DFT results

We ran GW (G0W0@r²SCAN) on TiGeO4 (F-43m, #216) and found that its computed band gap is 7.2 eV. We ran GW (G0W0@HSE06) on Co4As2P2SeS3 (P1, #1) and found that its computed band gap is 2.3 eV. We ran r2SCAN on Sn5PbC4Ge2 (P1, #1) and found that its computed band gap is 0.0 eV. We ran PBEsol+D3(BJ) on K4Rb2Au4BrCl (I-4m2, #119) and found that its computed band gap is 0.4 eV. When HgZnSe2 (Pmc21) is calculated with B3PW91, the computed band gap is 1.2 eV. When wolframite-type InVO4 is calculated with HSE06, the computed band gap is 3.0 eV. When Sc2InN3 (P-3m1, #164) (uniaxially strained by +1% along [0001], zero transverse strain) is calculated with DD-PBE0, the computed band gap is 1.7 eV. When TiAs2O6ClF (P3, #143) is calculated with evGW0@PBEsol, the computed band gap is 6.6 eV. We ran HSE06 on ZrNbGe2Sb2 (P4mm, #99) and found that its computed band gap is 0.0 eV. We ran HSE06 on In3Al3NP5 (P3m1, #156) and found that its computed band gap is 0.3 eV. We ran rVV10 on Ba2Au2CoO2Se2 (I4/mmm) (on the lattice of Ba2Ag2CoO2Se2) and found that its computed band gap is 0.0 eV. We ran HSE06 on In3GaNSb3 (Pm, #6) and found that its computed band gap is 0.0 eV.